Calculated properties

* ZnAlSbTe (space group R3m), -2% uniaxial strain along [1-100]: DFT-PBEsol (remark: doubtful) ε∞ (isotropic average) 10.48, long-wavelength refractive index n∞ averaged over polarisation directions 3.238
* ZrBaS3 (space group Pm-3m, No. 221): DFT-r2SCAN (remark: doubtful) ε∞ (isotropic average) 8.514, long-wavelength refractive index n∞ averaged over polarisation directions 2.918
* ordered NaLiZnSe1.5S0.5 (space group Cm, No. 8): DFT-PBEsol (remark: doubtful) ε∞ (isotropic average) 5.537, long-wavelength refractive index n∞ averaged over polarisation directions 2.353
* ordered Lu2In0.5Ga0.5N3 (space group P2/m, No. 10): DFT-PBEsol (remark: doubtful) ε∞ (isotropic average) 9.719, long-wavelength refractive index n∞ averaged over polarisation directions 3.118
* Na2BeGeSe2S2 (space group C2): DFT-PBEsol ε∞ (isotropic average) 5.492, long-wavelength refractive index n∞ averaged over polarisation directions 2.344
* CuSc3O6 (space group P-1, No. 2): r2SCAN+D3(BJ)-ATM (remark: doubtful) ε∞ (isotropic average) 6.072, long-wavelength refractive index n∞ averaged over polarisation directions 2.464
* Cd3BeTe3S (space group Cm, No. 8): DFT-PBEsol (remark: doubtful) ε∞ (isotropic average) 8.241, long-wavelength refractive index n∞ averaged over polarisation directions 2.871
* KCd2InSe2S2 (space group Fmm2): r2SCAN+D3(BJ) ε∞ (isotropic average) 5.505, long-wavelength refractive index n∞ averaged over polarisation directions 2.346
* ordered CsAuTe0.5Se2.5 (space group C2, No. 5): DFT-r2SCAN ε∞ (isotropic average) 6.090, long-wavelength refractive index n∞ averaged over polarisation directions 2.468
* B2PAs (space group I-42d): DFT-PBEsol (remark: doubtful) ε∞ (isotropic average) 9.704, long-wavelength refractive index n∞ averaged over polarisation directions 3.115
* BaTa2O6 (space group P-31m), +3% biaxial strain in the (11-20) plane, other dimensions held: DFT-PBEsol ε∞ (isotropic average) 3.923, long-wavelength refractive index n∞ averaged over polarisation directions 1.981
* CsYSnCl6 (space group P312): DFT-r2SCAN ε∞ (isotropic average) 2.726, long-wavelength refractive index n∞ averaged over polarisation directions 1.651, optical birefringence (extraordinary minus ordinary) -0.150